Computed values

Q: What does r2SCAN-D4//ωB97X-D3(BJ) give for the gas-phase dissociative electron attachment e⁻ + TiCpBr2 → TiCpBr⁻ + Br (remark: not checked against measurements; a ground state's spin is unsure)?
A: The thermochemical threshold at 0 K is 3.14 eV.